Calculations on scandium trialuminide (space group P6_3/mmc, no. 194) with r²SCAN yield a DOS at EF of 0.42 per eV per atom.

With r²SCAN, we obtain for Mg5AuZn2 (space group I4/mcm) a DOS at EF of 0.24 per eV per atom.

With r²SCAN, we obtain for strontium nitride (space group R-3, no. 148) a DOS at EF of 0.029 per eV per atom.

With r²SCAN, we obtain for Mn2C (space group Pbcn, no. 60) a DOS at EF of 0.52 per eV per atom.

Calculations on ScTi3Ni4 (space group R-3m, no. 166) with r²SCAN yield a DOS at EF of 0.70 per eV per atom.

With r²SCAN, we obtain for ZnGa3Al (space group P-1, no. 2) a DOS at EF of 0.31 per eV per atom.

With r²SCAN, we obtain for AmTaO2N (space group Ama2) a DOS at EF of 0.12 per eV per atom.

Calculations on Gd2Sc2Si2C (space group I4/mmm, no. 139) with r²SCAN yield a DOS at EF of 0.075 per eV per atom.

With r²SCAN, we obtain for La21Mn8Sn7C12 (space group Fm-3m) a DOS at EF of 0.70 per eV per atom.

Calculations on Y3Rh2In4 (space group P-6, no. 174) with r²SCAN yield a DOS at EF of 0.55 per eV per atom.

Calculations on copper(I) phosphide (space group P-3m1, no. 164) with r²SCAN yield a DOS at EF of 0.11 per eV per atom.

With r²SCAN, we obtain for La7Rh2Ge2 (space group Imm2, no. 44) a DOS at EF of 0.79 per eV per atom.

Calculations on Ag6HfF12 (space group R-3, no. 148) with r²SCAN yield a DOS at EF of 0.46 per eV per atom.

With r²SCAN+rVV10, we obtain for Gd4CoI5 (space group P-1) a DOS at EF of 0.13 per eV per atom.

With r²SCAN, we obtain for RhPt4Cu4 (space group I4/mmm, no. 139) a DOS at EF of 0.83 per eV per atom.

Calculations on Mg8PdGa2 (space group C2/m, no. 12) with r²SCAN yield a DOS at EF of 0.29 per eV per atom.

Calculations on Ba6AgGa2 (space group Immm) with r²SCAN yield a DOS at EF of 0.81 per eV per atom.

With r²SCAN+rVV10, we obtain for PtAsS4 (space group C2/m, no. 12) a DOS at EF of 0.54 per eV per atom.

With r²SCAN, we obtain for Zr2Ti (space group Cmcm, no. 63) a DOS at EF of 0.67 per eV per atom.

With r²SCAN, we obtain for Ca2YHfP4 (space group P2/m) a DOS at EF of 0.33 per eV per atom.

With r²SCAN, we obtain for Ba2MgCuZn2 (space group Ibam, no. 72) a DOS at EF of 0.69 per eV per atom.

Calculations on Pd2Cu2Ag7 (space group C2/m) with r²SCAN yield a DOS at EF of 0.27 per eV per atom.

Calculations on Th2Ga2Te (space group R-3m, no. 166) with r²SCAN+rVV10 yield a DOS at EF of 0.44 per eV per atom.

With r²SCAN, we obtain for Pd6GaBi (space group P4/mmm) a DOS at EF of 0.27 per eV per atom.